With DFT-HSE06, we obtain for RbMgCl3 in P63/mmc a high-frequency dielectric constant of 2.65, a refractive index of 1.63, a birefringence magnitude of 0.006, a R (below E_g) of 0.057 and an electronic polarizability of 10.7 Å³ per formula unit.